{"compound": "tetragonal CuLi₂", "space_group": "#123", "method": "DFT (PBEsol)", "product of resistivity and electron mean free path along the c direction [10⁻¹⁶ Ω m²]": 13.20}
{"compound": "tetragonal AlTi₂", "space_group": "#140", "method": "r2SCAN meta-GGA", "product of resistivity and electron mean free path along the c direction [10⁻¹⁶ Ω m²]": 8.255}